{"formula": "YbCl2", "sg": "Fm-3m", "xc": "r²SCAN+rVV10", "total magnetic moment per atom [Bohr magnetons per atom]": 0.00}
{"formula": "Na2PdF4", "sg": "P21/c", "xc": "r²SCAN+rVV10", "total magnetic moment per atom [Bohr magnetons per atom]": 0.00}
{"formula": "ScRh3Si7", "sg": "R-3c, No. 167", "xc": "DFT-r2SCAN", "total magnetic moment per atom [Bohr magnetons per atom]": 0.00}
{"formula": "LiCaP", "sg": "Pnma, No. 62", "xc": "r²SCAN+rVV10", "total magnetic moment per atom [Bohr magnetons per atom]": 0.00}
{"formula": "PdV2S6", "sg": "C2/m, No. 12", "xc": "r²SCAN+rVV10", "total magnetic moment per atom [Bohr magnetons per atom]": 0.00}
{"formula": "MgZrS2", "sg": "P4/mmm", "xc": "DFT-PBEsol", "total magnetic moment per atom [Bohr magnetons per atom]": 0.00}
{"formula": "Hf2TiC2F2", "sg": "R-3m, No. 166", "xc": "r²SCAN+rVV10", "total magnetic moment per atom [Bohr magnetons per atom]": 0.00}
{"formula": "CdAs2", "sg": "I4122, No. 98", "xc": "r²SCAN+rVV10", "total magnetic moment per atom [Bohr magnetons per atom]": 0.00}
{"formula": "Ni3ZnN", "sg": "Cmcm, No. 63", "xc": "DFT-r2SCAN", "total magnetic moment per atom [Bohr magnetons per atom]": 0.00}
{"formula": "Fe2SeS2", "sg": "Imm2, No. 44", "xc": "r²SCAN+rVV10", "total magnetic moment per atom [Bohr magnetons per atom]": 0.00}
{"formula": "LiPdPtAl", "sg": "F-43m, No. 216", "xc": "DFT-PBEsol", "total magnetic moment per atom [Bohr magnetons per atom]": 0.00}
{"formula": "HgTe", "sg": "Pm-3m", "xc": "r²SCAN+rVV10", "total magnetic moment per atom [Bohr magnetons per atom]": 0.00}